Calculated properties

Ga2AlPSb2 in P1, neutral aluminum antisite on the gallium site (Al_Ga) (site 3 of 4), 36 atoms/cell; r2SCAN; calculated widest band gap in the vicinity of the Fermi level: 0.633 eV; calculated energy of the lowest unoccupied state relative to the highest occupied state: 0.633 eV
Fe2PdMn5Co in Cm; PET-OMat-S (machine-learned potential); average volume per atom: 11.9 Å³ per atom
Ir13AuRh2 in Cm, close pair; PET-MAD-S 1.6 (machine-learned potential); energy change ΔE on forming the pair from isolated defects: -0.135 eV
AuGaTe2 in I-42d; r2SCAN; average volume per atom: 30.0 Å³ per atom